DFT results

one Ga atom on unsupported monolayer h-BN with one missing N atom, adsorption site on approach from below
functional: r2SCAN+rVV10
Bader effective charge of Ga, positive for electron loss: 0.27 e
atomic moment of gallium by Hirshfeld analysis: 0.00 μ_B
total magnetic moment: 0 μ_B
nearest-neighbor Ga–B distance: 2.11 Å

3C-gallium(III) phosphide, Hᵢ defect, charge -1, atom: Ga with 1 H at 1.73 Å and 4 P at 2.35 to 2.68 Å, 1.7 Å from the defect
functional: DFT-r2SCAN
ground-state q_Bader(Ga): 0.88 e
shift in the QTAIM atomic charge of Ga from its value in the defect-free crystal: 0.08 e

beta-gallium(III) oxide [C2/m], (V_{O} + S_{O}) complex, charge 0, on the O site with 3 Ga at 1.84 to 1.94 Å, atom: Ga with 2 O at 1.90 to 1.91 Å, 1 S at 2.23 Å and 1 Ga at 2.53 Å, 1.4 Å from the defect
functional: DFT-r2SCAN
ground-state q_Bader(Ga): 1.13 e
shift in the QTAIM atomic charge of Ga from its value in the defect-free crystal: -0.78 e

bare GaSb (110) substrate, surface Ga atom (bonded to 3 Sb; 0.8 Å below the surface's top heavy atom; one of 6 alike)
functional: r2SCAN on r2SCAN+rVV10 geometries
remark: less sure, as electrons probably drifted into a level that the hole pulls down
net Bader charge of the core-ionized gallium atom, core-hole charge included: 0.12 e

hexagonal gallium(III) nitride, (Nᵢ + S_{N}) complex, net charge 0 e
functional: DFT-r2SCAN
q_Bader(Ga) averaged over 2 atoms 3.2 Å from the defect center: 1.62 e
q_Bader(N) averaged over 4 atoms 3.2 Å from the defect center: -1.60 e
Bader effective charge of an individual N atom at a distance of 3.3 Å from the defect center: -1.59 e
q_Bader(N) averaged over 2 atoms 3.9 Å from the defect center: -1.61 e
Bader effective charge of an individual N atom at a distance of 4.8 Å from the defect center: -1.64 e

Ga atom inserted into amorphous Si₄O₅N₂, defect charge +2, energetically preferred site of each cell, arithmetic mean over cells
functional: DFT-r2SCAN
remark: a learned potential made the glass; charge or spin leaves the guest in some cells
Bader effective charge of Ga, positive for electron loss: 1.47 e
total magnetic moment: 1 μ_B

bare MgO (100) substrate, Ga atom (bonded to 3 C, and to O of the surface) of intact adsorbed GaMe3, surface coverage 0.71 nm⁻²
functional: r2SCAN on r2SCAN+rVV10 geometries
Bader atomic charge q(Ga) in the electronic ground state: 1.31 e
net Bader charge of the core-ionized gallium atom, core-hole charge included: 1.58 e
gain in QTAIM electron population of the adsorbate due to the core hole (exaggerates the charge transfer): 0.19

bare NiAl (110) substrate, Ga atom (in C2H6Ga; bonded to 2 C, and to 2 Ni of the surface) of reacted GaMe3 (split into C2H6Ga (on Ni) and CH3 (on Al and Ni)), surface coverage 1.08 nm⁻²
functional: r2SCAN on r2SCAN+rVV10 geometries
remark: other products may be lower
Bader atomic charge q(Ga) in the electronic ground state: 0.78 e
net Bader charge of the core-ionized gallium atom, core-hole charge included: 0.69 e
gain in QTAIM electron population of the adsorbate due to the core hole (exaggerates the charge transfer): 1.00

sp²-bonded amorphous BN with a single Ga interstitial, defect charge +3, energetically preferred site of each cell, arithmetic mean over cells
functional: DFT-r2SCAN
remark: the glass is a bond-switching model; charge or spin leaves the guest in some cells; an electronic state is unsure
Bader effective charge of Ga, positive for electron loss: 1.40 e
total magnetic moment: 0 μ_B

hexagonal SiC (silicon carbide) [P6₃mc], substitutional Ga on the Si site at the (3,1) single Shockley stacking fault on the (0001) plane, polytype 4H, Zhdanov numbers along the outward normal of the Si face, net charge -1
functional: r2SCAN (VASP)
QTAIM charge of Ga in the site adjacent to the fault plane: 1.3 e
distance from Ga on the site closest to the fault plane to its nearest C neighbor: 1.993 Å
off-site shift Δr(Ga) at the site closest to the fault: 0.00 Å
QTAIM charge of Ga at a site remote from the fault: 1.3 e
smallest gallium–carbon separation well away from the fault: 1.995 Å
off-site shift Δr(Ga) at a site remote from the fault: 0.00 Å

substitutional Ga on the Ta site in amorphous TaN, sample mean, one value per site
functional: DFT-r2SCAN
remark: a learned potential made the glass
Bader effective charge of Ga, positive for electron loss: 0.85 e
Ga Bader volume: 11.8 Å³
atomic magnetic moment of Ga: 0.0 μ_B
nearest-neighbor distance of Ga: 1.98 Å

bare RuAl (110) substrate, Ga atom (in CH3Ga; bonded to C, and to 2 Ru of the surface) of reacted GaMe3 (split into CH3Ga (on Ru), CH3 (on Ru) and CH3 (on Al and Ru)), surface coverage 1.00 nm⁻²
functional: r2SCAN on r2SCAN+rVV10 geometries
remark: other products may be lower
Bader atomic charge q(Ga) in the electronic ground state: 0.59 e
net Bader charge of the core-ionized gallium atom, core-hole charge included: 0.44 e
gain in QTAIM electron population of the adsorbate due to the core hole (exaggerates the charge transfer): 1.10

an extra Ga atom in organosilicate glass (SiCOH) with one methyl group to each Si, charge +1, mean over cells' lowest sites
functional: DFT-r2SCAN
remark: the glass is a bond-switching model
Bader effective charge of Ga, positive for electron loss: 0.82 e
total magnetic moment: 0 μ_B

pristine surface of amorphous InGaZnO₄, surface Ga atom (bonded to 3 O, and to N of the adsorbate; 1.0 Å below the adsorbate-free surface's top heavy atom) beside reacted Ta(NMe2)5 (split into C8H24N4Ta (on Ga and O) and C2H6N (on Ga)), surface coverage 0.86 nm⁻²
functional: r2SCAN on r2SCAN+rVV10 geometries
remark: one small patch, and a learned potential made the glass; other products may be lower
Bader atomic charge q(Ga) in the electronic ground state: 1.84 e
net Bader charge of the core-ionized gallium atom, core-hole charge included: 2.20 e

individual Ga atom on a free-standing 1H-TaS₂ membrane with a single-atom Ta vacancy, at its adsorption site
functional: rev-vdW-DF2
Bader effective charge of Ga, positive for electron loss: 0.67 e
atomic moment of gallium by Hirshfeld analysis: 0.00 μ_B
total magnetic moment: 0 μ_B
nearest-neighbor Ga–S distance: 2.37 Å

c-indium(III) oxide, (Ga_{In} + C_{O}) complex, charge +2, on the In site with 6 O at 2.13 to 2.23 Å, atom: Ga with 3 O at 1.87 to 1.89 Å and 1 C at 1.90 Å, part of the defect
functional: DFT-r2SCAN
ground-state q_Bader(Ga): 1.64 e